Task: estimate the PBE result for the (001) facet of epsilon-FeSi-type NiSi (11.2-Å-thick slab).
Answer: work function φ 4.62 eV
As measured, NiSi (Pnma) has a work function of 4.82 eV.